Computed values

- VCo2Si (Fm-3m): WC calculated band gap 0.00 eV